Simulation summary

A substitutional Y impurity at the Nb site in alpha-NbPd3 (1 in 9) was studied in HISS, where its density of states within about 0.4 eV of the Fermi level equals 0.303 states/eV per atom.
Within HSE12s, a substitutional Si impurity at the Ge site in Ni2ZrGe2 (I4/mmm) (1 in 10) is found to have a density of states within about 0.4 eV of the Fermi level of 0.379 states/eV per atom.
Within r²SCAN, a neutral missing Zn atom (site 2 of 3) in LaHf2Zn9 (R-3m) (36-atom cell) is found to have a density of states within about 0.4 eV of the Fermi level of 0.653 states/eV per atom.
Within r²SCAN, a neutral missing Si atom (next to 2 Si and 8 W) in W9NiSi6 (C2) (32-atom cell) is found to have a density of states within about 0.4 eV of the Fermi level of 0.456 states/eV per atom.